Ba2TlSbO6 in No. 225, biaxially strained by -4.5% in the (001) plane, cell otherwise fixed by PBEsol+D3 → theoretical lowest direct band-gap energy E_dir 0.448 eV
Hg5ZnSe5Te in P3, +1% biaxial strain in the (0001) plane by DFT-HSE06 → theoretical electronic band gap 0.15 eV
C4H6Cl10Si4 in P-1, at 4 GPa by DFT (LDA) → hole conductivity effective mass (directional harmonic mean) 1.591 m_0
LaVGeN in No. 129, constrained to the LaNiGeN lattice by DFT-r2SCAN → density of electronic states g(E) within roughly 0.2 eV on either side of the Fermi level 0.519 states/eV per atom
WMo7 in No. 225 by EAM (force field) → lowest zone-center optical phonon frequency (negative if imaginary) 88.83 1/cm
MnAuCu in No. 107 by rSCAN → net magnetization 1.34 μB per atom
NiTaNb2W4 in C2/m, -3% biaxial strain in the (001) plane, other dimensions held by WC → density of electronic states g(E) within roughly 0.2 eV on either side of the Fermi level 0.751 states/eV per atom
Zr2TiRh3 in No. 71, under uniaxial strain of +4.5% in the [001] direction by PET-OMat-S (machine-learned potential) → total energy per atom referenced to zero strain 14.50 meV/atom, uniaxial normal stress (compression negative) 5.946 GPa
Hf2CSe in P63/mmc by DFT-PBEsol → bulk modulus B0 178 GPa
HfZrPt12In2 in No. 139 by MACE-MPA-0 (machine-learned potential) (remark: without LO-TO splitting) → highest Γ-point phonon frequency 203 1/cm
SnIBr2 in No. 12 by rev-vdW-DF2 → cell volume per atom 42.4 Å³ per atom
CaCoIn2 in No. 63 by SevenNet-l3i5 (machine-learned potential) (remark: without LO-TO splitting) → highest Γ-point phonon frequency 178 1/cm
Sn3Ti2Se7Te3 in P3m1 by rev-vdW-DF2 → cell volume per atom 26.1 Å³ per atom
Ru2CoNiSi4 in No. 65 by SevenNet-0 (machine-learned potential) (remark: without LO-TO splitting) → highest Γ-point phonon frequency 301 1/cm
Fe2RuB3 in No. 155 by DFT-r2SCAN → cell volume per atom 8.8 Å³ per atom
Zn4S2SeTe in No. 156, under uniaxial strain of -2% in the [0001] direction by DFT-PBEsol → hole conductivity effective mass (directional harmonic mean) 0.289 m_0, total energy per atom referenced to zero strain 3.278 meV/atom, uniaxial normal stress (compression negative) -2.194 GPa
BiSbP2Te6 in No. 8, -1.5% isotropic strain within the (100) plane by vdW-DF3-opt1 → density of electronic states g(E) within roughly 0.2 eV on either side of the Fermi level 0.069 states/eV per atom, total energy per atom referenced to zero strain 3.041 meV/atom, mean in-plane stress σ∥ (positive = tensile) -1.060 GPa
NbTe2 (niobium(IV) telluride) in No. 205 by optB88-vdW (remark: doubtful: it includes the strain energy of another functional's geometry) → E_form -0.06 eV per atom
Mg2AgAlTe4 in No. 121, -1.5% isotropic strain within the (100) plane by DFT-r2SCAN → cell volume per atom 31.8 Å³ per atom
PtCo3Ni in No. 160, under uniaxial strain of +0.75% in the [010] direction by DFT-HSE06 → net magnetization 1.47 μB per atom
Sr2La2NiW2O12 in No. 166 by DFT-r2SCAN → a-axis length 5.567 Å, unit-cell edge length c 26.77 Å, density 7.427 g/cc, average distance from each atom to its closest neighbor 2.069 Å, shortest bond length from O to its first coordination sphere 1.852 Å, maximum first-shell bond length around oxygen 2.007 Å
NiIr2Si2 in No. 164 by DFT-HSE06 (remark: without LO-TO splitting) → highest Γ-point phonon frequency 381 1/cm
PbHg2SeTe2 in No. 8 by PET-OMAD-S (machine-learned potential) → E_form -0.14 eV per atom
Cs2K2ZrSe4 in No. 21 by DFT-PBEsol (remark: without LO-TO splitting) → highest Γ-point phonon frequency 277 1/cm
W2CoPtSi2 in No. 166 by MACE-MPA-0 (machine-learned potential) (remark: doubtful: it relaxed to a cell whose proportions differ from the given one's by over 8%) → second-order elastic constant C44 3.64 GPa, ν (Hill average) 0.456
BeMg3TeS3 in No. 38 by PET-OMAD-S+D3(BJ) (machine-learned potential) (remark: without LO-TO splitting) → highest Γ-point phonon frequency 514 1/cm
VW2Pd12 in No. 87 by DFT-PBEsol → E_form -0.16 eV per atom
V2FeCo3 in C2 by SOGGA11 → net magnetization 0.59 μB per atom
Al3GeN in No. 221, P = 12 GPa by DFT-HSE06 → cell volume per atom 12.7 Å³ per atom
Ag2CuSiO4 in No. 82 by BEEF-vdW → reflectance R at λ = 589 nm 8.495 %, n(589 nm) 1.651, extinction coefficient at 589 nm 0.435, n(193 nm) 2.098, extinction coefficient at 193 nm 0.615
HfSn4Se10 in P-3m1, +1% biaxial strain in the (0001) plane by DFT (LDA) → theoretical lowest direct band-gap energy E_dir 0.821 eV
LaSc3As4Se4 in Pm, +0.75% biaxial strain in the (010) plane by DFT-HSE06 → maximum first-shell bond length around selenium 3.350 Å, ε⊥ (normal to the (010) plane) -0.497 %